DFT results

potassium cerium promethium selenide K$_3$CePm$_2$Se$_6$ in C2/m | r²SCAN+rVV10 | nearest neighbours (Pm–Se) 2.95 Å | nearest neighbours (Ce–Se) 2.98 Å | nearest neighbours (K–Se) 3.28 Å
thulium copper germanide Tm$_3$Cu$_4$Ge$_4$ in Immm | r2SCAN | field gradient Vzz (Cu) -1.72 ×10²¹ V/m² | field gradient's asymmetry (Cu) 0.73 | quadrupole coupling size (Cu) 9.12 MHz | highest NQR line (Cu) 4.95 MHz